First-principles data

Task: estimate the r2SCAN+rVV10 result for a gain peak (mostly the torsion of OH bonded to Si) in the infrared difference spectrum (after less before, reacting groups only, field normal to the surface, 20 cm-1 line width) of the step O-SiMe3* + AlMe2(OiPr) → O-AlMe(OiPr)* + SiMe4 (earlier: SiMe3(NMe2) binds at O-H and loses NMe2 as HNMe2) on low-cristobalite SiO2(101) (single-silanol coverage: 4.9 nm⁻²) (slab model with a cell area of 1.6 nm²) (remark: not checked against measurements; the product may have lower forms).
Answer: per-cell gain in infrared absorption intensity, given as that of one equally tall line 85 km/mol